{"formula": "cubic BAs", "sg": "F-43m", "case": "interstitial Si, in the lowest form on its migration path", "xc": "HSE", "remark": "a rival form or path lies close; not checked against measurements", "relaxation volume of the defect with charge 0 [Å³]": 27.4}
{"formula": "HfZrO4", "sg": "Pc", "case": "W on Hf's site next to interstitial H, net spin 2 μB at charge +1 and 1 μB at charge 0, in a metastable form at charge 0", "xc": "r²SCAN", "remark": "such energies were too low in their lab check", "vertical electron photoionization energy of the defect in charge state 0 [eV]": 1.43}